formula; system; theory; remark; result
bare, unpassivated (100) TiN; "C atom (in C4H10Al; bonded to 3 H and C; one of 2 alike) of the adsorbed product of the step AlEt3 → AlEt2* + Et*, surface coverage 0.86 nm⁻²"; r²SCAN ΔSCF on r²SCAN+rVV10 geometries; "not checked against measurements; the product may have lower forms"; initial-state part of the C 1s shift (relative to C bonded to 3 H and C in gaseous AlEt3, after adding the adsorbate-free surface's work function) -0.36 eV
Al(N(CH3)2)I2 adsorbed on Al/Cu-terminated η2-CuAl(001) (axes b < c < a); -; rev-vdW-DF2; -; "shortest Al-Cu distance (adsorbate Al, surface Cu) 2.36 Å; shortest Al-Al bond length at the adsorbate/surface interface 2.83 Å; shortest N-Al distance (adsorbate N, surface Al) 2.01 Å; shortest I-Al distance (adsorbate I, surface Al) 2.83 Å; length of the Al–N bond in the adsorbed state 1.99 Å; length of the C–N bond in the adsorbed state 1.48 Å"
amorphous HfO₂ with a surface OH density of 6.7 nm⁻²; "surface O atom (bonded to H and Hf, and to Ta of the adsorbate; donating an H bond to O; 0.1 Å below the adsorbate-free surface's top heavy atom) beside intact adsorbed Ta(NMe2)5, surface coverage 0.84 nm⁻²"; r²SCAN on r²SCAN+rVV10 geometries; "one small patch, and a learned potential made the glass; a bond of the surface opens"; "Bader atomic charge q(O) in the electronic ground state -1.33 e; Bader charge on core-ionised O, counting the hole's positive charge -0.82 e"
amorphous indium-gallium oxide (3:1 In:Ga); "In atom (bonded to 4 O; 2.73 Å from the defect) at an O vacancy holding two H (charge +2; as one H on metal and a hydroxyl; the missing O was bonded to 3 In and 1 Ga; nearest metals Ga at 2.0 Å, In at 2.1 Å, In at 2.2 Å, In at 2.4 Å and In at 3.6 Å)"; LAK on r²SCAN geometries; "such values missed their lab check, which had only other elements; a learned potential made the glass"; QCC C_Q for In-115 191 MHz
dissociation of adsorbed Mo(CO)₆ into adsorbed Mo(CO)₅ and CO on the Si-terminated Mo₅Si₃(110) surface; -; harmonic transition-state theory on RPBE//rev-vdW-DF2; the reactant is unbound in this method, so this means little; "log10(kf/s⁻¹) at 200 °C -3.5; log10(kf/s⁻¹) at 300 °C -0.8; log10(kf/s⁻¹) at 400 °C 1.0"
a 4-atom Sb cluster on bare Si(100), with buckled dimers (p(2×2)); lowest form found, unreacted with the surface; r²SCAN+rVV10; this method missed its lab check; "mean adsorption energy per atom relative to free atoms (positive = exothermic) 3.55 eV; E_2 + E_2 − EN (adsorbed clusters, N the total number of atoms) -0.80 eV"
aqueous cleavage of the Si-Si bond of SiH2-SiH2 in the ring SiH2(SiH2)5 (a cluster model of amorphous silicon) by HF; associative attack at 1 molar etchant, with 3 more water molecules included explicitly; ωB97M-V/C-PCM//B3LYP-D4; this method missed its lab check; "free energy of the pre-reaction complex with respect to the isolated reactants at 25 °C 35.6 kJ/mol; ΔG(INT) vs. separated reactants (adduct, 25 °C) 99.1 kJ/mol; Gibbs free energy of TS2 (Si–Si cleavage and H transfer) relative to the separated reactants at 25 °C 110.5 kJ/mol; free energy of the product complex with respect to the isolated reactants at 25 °C -41.8 kJ/mol"
α-cristobalite SiO2(101) with 4.9 single silanols per nm²; "reaction O-Ni(iPr-amd)* + N2H4 → O-Ni(NHNH2)* + HiPr-amd (co-reactant's ligand exchange; following O-H* + Ni(iPr-amd)2 → O-Ni(iPr-amd)* + HiPr-amd; the grafted Ni is bonded to one O and one OH of the surface; iPr-amd = N,N'-diisopropylacetamidinato), 1.63 nm² cell"; HSE06-D3(BJ)//r²SCAN+rVV10; "r2SCAN+rVV10 missed its lab check on barriers; a higher saddle may lie on the way; a spin crossing wasn't calculated; the reference surface isn't in its lowest form; the reference surface relaxed to a lower form; the surface rearranged as it relaxed"; "activation barrier from the adsorbed state 0.95 eV; saddle-point energy relative to the separated reactants -0.03 eV; activation energy of the reverse reaction starting from the adsorbed products 0.09 eV"